Calculated properties

According to ωB97M-V/C-PCM//B3LYP-D4, the reaction of Si(OH)3-NH2 (SiN cluster model) with liquid water to break the Si-N bond (1 further explicit water, in pure water, associative path) (remark: this method missed its lab check; the change with temperature is unreliable; ωB97M-V's Si-N barriers are far below those from measured etch rates) has a lg(k/s⁻¹) per bond from Eyring theory in pure H2O at 80 °C of 0.8 and a lg(k/s⁻¹) per bond from Eyring theory in pure H2O at 160 °C of 1.4.
According to r2SCAN-D4/SMD//B3LYP-D4, the H3PO4-assisted Si(NHSiH3)(NH2)2-NH2 + H2O reaction (aqueous Si–N cleavage, silicon nitride cluster model) (1 M etchant, 3 more waters treated explicitly, associative channel) (remark: this method missed its lab check; the change with temperature is unreliable; ωB97M-V's Si-N barriers are far below those from measured etch rates) has a log10(k_Eyring/s⁻¹) per bond at 80 °C with 1 mol/L etchant of 8.7 and a log10(k_Eyring/s⁻¹) per bond at 160 °C with 1 mol/L etchant of 8.9.
At the LC-ωPBE-D3(BJ)/SMD//B3LYP-D4 level, the breaking of the Si-N bond by F⁻(aq) in silicon nitride modeled as the cluster Si(NH2)F2-NH2 (1 M etchant, 3 more waters treated explicitly, associative channel) (remark: this method missed its lab check; the change with temperature is unreliable; ωB97M-V's Si-N barriers are far below those from measured etch rates) shows a log10(k_Eyring/s⁻¹) per bond at 80 °C with 1 mol/L etchant of 3.5.
According to LC-ωPBE-D3(BJ)/SMD//B3LYP-D4, the aqueous cleavage of the Si-O bond of Si(CH3)2(CH2OC(O)(C(CH3)(=CH2)))-OCH3 by acid hydrolysis with H3O⁺ (3 further explicit waters, etchant at 1 mol/L, associative path) (remark: this method missed its lab check; the change with temperature is unreliable) has a log10(k_Eyring/s⁻¹) per bond at 80 °C with 1 mol/L etchant of 2.1 and a log10(k_Eyring/s⁻¹) per bond at 160 °C with 1 mol/L etchant of 2.2.
At the LC-ωPBE-D3(BJ)/SMD//B3LYP-D4 level, B–O hydrolysis assisted by H3PO4(aq) in borosilicate glass modeled as the BF2–OSi(OH)3 cluster (1 M etchant, 3 more waters treated explicitly, associative channel) (remark: this method missed its lab check; the change with temperature is unreliable) shows a log10(k_Eyring/s⁻¹) per bond at 80 °C with 1 mol/L etchant of 5.8 and a log10(k_Eyring/s⁻¹) per bond at 160 °C with 1 mol/L etchant of 7.2.
According to r2SCAN-D4/SMD//B3LYP-D4, the aqueous cleavage of the Si-H bond of Si(BH3⁻)(SiH3)(OH)-H (a cluster model of silicon with boron) by HF2⁻ (3 additional explicit water molecules, 1 M etchant, direct pathway without adduct formation) (remark: this method missed its lab check; the change with temperature is unreliable; continuum solvation is poor at so high a charge) has a log10(k_Eyring/s⁻¹) per bond at 80 °C with 1 mol/L etchant of -1.3.
According to ωB97M-V/C-PCM//B3LYP-D4, the aqueous oxidation of the Si-Si bond of Si(OH)3-SiH3 (a cluster model of silicon) by peracetic acid (3 further explicit waters, etchant at 1 mol/L, multistep oxidation) (remark: this method missed its lab check; the change with temperature is unreliable) has a log10(k_Eyring/s⁻¹) per bond at 80 °C with 1 mol/L etchant of -1.7.
At the PBE0-D3(BJ)/SMD//B3LYP-D4 level, hydrolytic cleavage of the silicon–nitrogen bond of the SiCN model compound Si(CH3)(NH2)2-NHSiH3 by H3O⁺ in aqueous acid (1 M etchant, 3 more waters treated explicitly, associative channel) (remark: this method missed its lab check; the change with temperature is unreliable; probably overstates the barrier, as another protonated group would leave first; ωB97M-V's Si-N barriers are far below those from measured etch rates) shows a log10(k_Eyring/s⁻¹) per bond at 80 °C with 1 mol/L etchant of 3.3 and a log10(k_Eyring/s⁻¹) per bond at 160 °C with 1 mol/L etchant of 4.9.
According to PBE0-D3(BJ)/SMD//B3LYP-D4, the aqueous cleavage of the Sc-N bond of Sc(OH)2(H2O)-NHSc(OH)2(H2O) (a cluster model of ScN) by HCl (3 further explicit waters, etchant at 1 mol/L, its parts already together, a path on which the metal first binds the new group) (remark: this method missed its lab check; the change with temperature is unreliable; the metal has fewer neighbors than in many solids, so may react far more easily than its film; the metal may hold too few waters; ωB97M-V's barriers on metals are below measured ones; forms with a further bridge, which can be much lower, were left out) has a log10 k (Eyring, per bond, k in s⁻¹, 80 °C, 1 M preassociated etchant) of 4.5.
According to ωB97M-V/C-PCM//B3LYP-D4, the aqueous cleavage of the Si-Si bond of Si(SiH3)2(OH)-SiH3 (a cluster model of silicon) by water (helped by NH3) (3 further explicit waters, etchant at 1 mol/L, associative path) (remark: this method missed its lab check; the change with temperature is unreliable; rough, as its top isn't a saddle) has a log10(k_Eyring/s⁻¹) per bond at 80 °C with 1 mol/L etchant of 0.2.
According to ωB97M-V/C-PCM//B3LYP-D4, the aqueous cleavage of the Si-O bond of SiF-O at a corner of the cage Si4O6, whose other corners bear H (a cluster model of SiO2) by OH⁻ (3 further explicit waters, etchant at 1 mol/L, associative path) (remark: this method missed its lab check; the change with temperature is unreliable) has a log10(k_Eyring/s⁻¹) per bond at 80 °C with 1 mol/L etchant of 5.3.
According to r2SCAN-D4/SMD//B3LYP-D4, the aqueous oxidation of the Si-Si bond of SiH(OH)-SiH2 in the ring SiH(OH)(SiH2)4 (a cluster model of amorphous silicon) by peracetic acid (3 further explicit waters, etchant at 1 mol/L, multistep oxidation) (remark: this method missed its lab check; the change with temperature is unreliable) has a log10(k_Eyring/s⁻¹) per bond at 80 °C with 1 mol/L etchant of 0.9.
According to ωB97M-V/C-PCM//B3LYP-D4, the reaction Si(OH)3-OZr(OH)3 + HF (aqueous Si–O cleavage, Zr silicate cluster model) (1 M etchant, 3 more waters treated explicitly, associative channel) (remark: this method missed its lab check; the change with temperature is unreliable; the metal has fewer neighbors than in many solids, so may react far more easily than its film; the metal may hold too few waters; forms with a further bridge, which can be much lower, were left out) has a log10(k_Eyring/s⁻¹) per bond at 80 °C with 1 mol/L etchant of 2.7.
According to ωB97M-V/C-PCM//B3LYP-D4, Si-H bond cleavage in Si(GeH3)(SiH3)(OH)-H (SiGe cluster model) by aqueous OH⁻ (1 M etchant, 3 more waters treated explicitly, associative channel) (remark: this method missed its lab check; the change with temperature is unreliable) has a log10(k_Eyring/s⁻¹) per bond at 80 °C with 1 mol/L etchant of 5.7.
At the ωB97M-V/C-PCM//B3LYP-D4 level, the aqueous cleavage of the Si-Br bond of SiH2(SiH3)-Br (a cluster model of silicon after a halogen's etch) by water (helped by HF) (3 further explicit waters, etchant at 1 mol/L, associative path) (remark: this method missed its lab check; the change with temperature is unreliable; rough, as its top isn't a saddle) shows a log10(k_Eyring/s⁻¹) per bond at 80 °C with 1 mol/L etchant of 6.2.
According to ωB97M-V/C-PCM//B3LYP-D4, aqueous V-O scission with H2O2 as the etching species (no O-O cleavage, VO(OH)2-OVO(OH)2 cluster for V2O5) (3 extra explicit H2O, [etchant] = 1 M, incoming ligand coordinates to the metal first) (remark: this method missed its lab check; the change with temperature is unreliable; the metal has fewer neighbors than in many solids, so may react far more easily than its film; the metal may hold too few waters; ωB97M-V's barriers on metals are below measured ones; forms with a further bridge, which can be much lower, were left out) has a log10(k_Eyring/s⁻¹) per bond at 80 °C with 1 mol/L etchant of 2.4.
According to PBE0-D3(BJ)/SMD//B3LYP-D4, the aqueous cleavage of the Si-O bond of Si(CH3)3-OSi(OH)3 (a cluster model of a silylated oxide or low-k film) by HF2⁻ with NH4⁺ (3 further explicit waters, etchant at 1 mol/L, its parts already together, direct path with no adduct) (remark: this method missed its lab check; the change with temperature is unreliable) has a log10 k (Eyring, per bond, k in s⁻¹, 80 °C, 1 M preassociated etchant) of -1.2.
At the PBE0-D3(BJ)/SMD//B3LYP-D4 level, the hydrolysis of the Si–C bond in SiF3-CH(SiH3)2 (a cluster model of SiC or SiCO) by water in aqueous solution (+3 explicit H2O, pure H2O, associative) (remark: this method missed its lab check; the change with temperature is unreliable) shows a lg(k/s⁻¹) per bond from Eyring theory in pure H2O at 80 °C of -9.6 and a lg(k/s⁻¹) per bond from Eyring theory in pure H2O at 160 °C of -7.0.
According to LC-ωPBE-D3(BJ)/SMD//B3LYP-D4, H3O⁺-assisted cleavage of the In–O bond by HF in water for the InF2(H2O)-OIn(OH)2(H2O) cluster model of In2O3 (pathway with the new ligand coordinating to the metal first, 3 additional explicit waters, preformed etchant complex at 1 mol/L) (remark: this method missed its lab check; the change with temperature is unreliable; rough, as its top isn't a saddle; the metal has fewer neighbors than in many solids, so may react far more easily than its film; the metal may hold too few waters; ωB97M-V's barriers on metals are below measured ones; forms with a further bridge, which can be much lower, were left out) has a log10 k (Eyring, per bond, k in s⁻¹, 80 °C, 1 M preassociated etchant) of 3.8.
At the LC-ωPBE-D3(BJ)/SMD//B3LYP-D4 level, aqueous-phase rupture of the Si–O linkage in SiF3-OSiH3, a cluster mimicking SiO2, by HF2⁻ in the presence of NH4⁺ (associative mechanism, 3 additional explicit waters, preformed etchant complex at 1 mol/L) (remark: this method missed its lab check; the change with temperature is unreliable) shows a log10 k (Eyring, per bond, k in s⁻¹, 80 °C, 1 M preassociated etchant) of 7.2.
At the r2SCAN-D4/SMD//B3LYP-D4 level, the Si-N bond-breaking step in wet etching of SiCN (modeled by the Si(CH3)3-NHSiH3 cluster) by liquid water (model with 3 extra explicit waters, reacting directly in pure water without forming an adduct) (remark: this method missed its lab check; the change with temperature is unreliable; ωB97M-V's Si-N barriers are far below those from measured etch rates) shows a lg(k/s⁻¹) per bond from Eyring theory in pure H2O at 80 °C of -5.7 and a lg(k/s⁻¹) per bond from Eyring theory in pure H2O at 160 °C of -3.8.
According to r2SCAN-D4/SMD//B3LYP-D4, Si-O bond breaking by H2O, with assistance from HF, in the water-solvated Si(OSiH3)(OH)2-OSiH3 cluster model of SiO2 (1 M etchant, 3 more waters treated explicitly, associative channel) (remark: this method missed its lab check; the change with temperature is unreliable) has a log10(k_Eyring/s⁻¹) per bond at 80 °C with 1 mol/L etchant of -1.2.
At the LC-ωPBE-D3(BJ)/SMD//B3LYP-D4 level, the aqueous cleavage of the Ga-N bond of [Ga(OH)3-NH2]⁻ (a cluster model of GaN in an alkali) by HCl (3 further explicit waters, etchant at 1 mol/L, its parts already together, a path on which the metal first binds the new group) (remark: this method missed its lab check; the change with temperature is unreliable; the metal has fewer neighbors than in many solids, so may react far more easily than its film; the metal may hold too few waters; ωB97M-V's barriers on metals are below measured ones) shows a log10 k (Eyring, per bond, k in s⁻¹, 80 °C, 1 M preassociated etchant) of 7.5.
At the LC-ωPBE-D3(BJ)/SMD//B3LYP-D4 level, the wet-etch step in which HF in water breaks the Al-O bond of the Al2O3 cluster model AlF2(H2O)-OAl(OH)2(H2O) (3 extra explicit H2O, [etchant] = 1 M, incoming ligand coordinates to the metal first) (remark: this method missed its lab check; the change with temperature is unreliable; the metal has fewer neighbors than in many solids, so may react far more easily than its film; the metal may hold too few waters; ωB97M-V's barriers on metals are below measured ones; forms with a further bridge, which can be much lower, were left out) shows a log10(k_Eyring/s⁻¹) per bond at 80 °C with 1 mol/L etchant of 8.3.
At the r2SCAN-D4/SMD//B3LYP-D4 level, the wet-etch step in which HF in water breaks the Si-Ge bond of the SiGe cluster model SiF3-GeH3 (1 M etchant, 3 more waters treated explicitly, associative channel) (remark: this method missed its lab check; the change with temperature is unreliable; a lower path may exist; ωB97M-V's barriers for Ge and SiGe are far above those from measured etch rates) shows a log10(k_Eyring/s⁻¹) per bond at 80 °C with 1 mol/L etchant of 0.1.
According to PBE0-D3(BJ)/SMD//B3LYP-D4, the attack of OH⁻(aq) that breaks the Hf–O bond of Hf(OH)3-OSi(OH)3 (a cluster representing hafnium silicate) (3 extra explicit H2O, [etchant] = 1 M, hydrolysis pathway) (remark: this method missed its lab check; the change with temperature is unreliable; the metal has fewer neighbors than in many solids, so may react far more easily than its film; the metal may hold too few waters; ωB97M-V's barriers on metals are below measured ones; forms with a further bridge, which can be much lower, were left out) has a log10(k_Eyring/s⁻¹) per bond at 80 °C with 1 mol/L etchant of 5.9.
At the LC-ωPBE-D3(BJ)/SMD//B3LYP-D4 level, hydrolytic cleavage of the silicon–oxygen bond of the SiO2 model compound SiF3-OSi(OH)2F by H3O⁺ in aqueous acid (1 M etchant, 3 more waters treated explicitly, associative channel) (remark: this method missed its lab check; the change with temperature is unreliable; probably too high, as the hydronium must stay beside the bond) shows a log10(k_Eyring/s⁻¹) per bond at 80 °C with 1 mol/L etchant of 0.3 and a log10(k_Eyring/s⁻¹) per bond at 160 °C with 1 mol/L etchant of 0.6.
According to DLPNO-CCSD(T)/CBS//B3LYP-D4 plus ωB97M-V/SMD solvation, the aqueous cleavage of the Si-O bond of Si(NH2)(OH)2-OSiH3 (a cluster model of silicon oxynitride) by HF (3 further explicit waters, etchant at 1 mol/L, associative path) (remark: this method missed its lab check; the change with temperature is unreliable; probably overstates the barrier, as another protonated group would leave first) has a log10(k_Eyring/s⁻¹) per bond at 80 °C with 1 mol/L etchant of -0.8.
According to LC-ωPBE-D3(BJ)/SMD//B3LYP-D4, the aqueous cleavage of the Si-Si bond of Si(OH)3-SiH3 (a cluster model of silicon) by F⁻ (6 further explicit waters, etchant at 1 mol/L, associative path) (remark: this method missed its lab check; the change with temperature is unreliable) has a log10(k_Eyring/s⁻¹) per bond at 80 °C with 1 mol/L etchant of 2.4.
At the LC-ωPBE-D3(BJ)/SMD//B3LYP-D4 level, the wet-etch step in which HF in water breaks the Zr-O bond of the ZrO2 cluster model Zr(OH)3-OZr(OH)3 (3 extra explicit H2O, [etchant] = 1 M, incoming ligand coordinates to the metal first) (remark: this method missed its lab check; the change with temperature is unreliable; the metal has fewer neighbors than in many solids, so may react far more easily than its film; the metal may hold too few waters; ωB97M-V's barriers on metals are below measured ones; forms with a further bridge, which can be much lower, were left out) shows a log10(k_Eyring/s⁻¹) per bond at 80 °C with 1 mol/L etchant of 4.6.
At the LC-ωPBE-D3(BJ)/SMD//B3LYP-D4 level, the aqueous cleavage of the Si-C bond of Si(OH)3-CH2SiH3 (a cluster model of SiC or SiCO) by acid hydrolysis with H3O⁺ (no further explicit waters, etchant at 1 mol/L, direct path with no adduct) (remark: this method missed its lab check; the change with temperature is unreliable; with so few waters the separated reactants lie too high, so the etchant seems too reactive) shows a log10(k_Eyring/s⁻¹) per bond at 80 °C with 1 mol/L etchant of -5.3 and a log10(k_Eyring/s⁻¹) per bond at 160 °C with 1 mol/L etchant of -2.9.
According to LC-ωPBE-D3(BJ)/SMD//B3LYP-D4, the aqueous cleavage of the Si-O bond of Si(OSiH3)2(SiH3)-OSiH3 (a cluster model of silicon's native oxide) by water (3 further explicit waters, in pure water, associative path) (remark: this method missed its lab check; the change with temperature is unreliable) has a lg(k/s⁻¹) per bond from Eyring theory in pure H2O at 80 °C of -2.9 and a lg(k/s⁻¹) per bond from Eyring theory in pure H2O at 160 °C of -2.0.